DFT results

| Formula | System | Method | Remark | Defect level (0/-1) above EV of a-InGaZnO₄ [eV] | Defect level (-1/-2) above EV of a-InGaZnO₄ [eV] |
|---|---|---|---|---|---|
| O_i near the amorphous SiO₂/amorphous InGaZnO₄ interface, model 2 | 1.9 Å into the amorphous SiO2 from interface 2, bonded to 1 O at charge +1, bonded to 1 In + 1 Si at charge -2 | DFT (r2SCAN) | one site in one model; a metastable level in HSE06; includes a wider rearrangement of the stack; the defect moves or rebonds away from this site; not converged with the cell's size; the same calculation in HSE06 missed its lab check | 1.10 | 0.35 |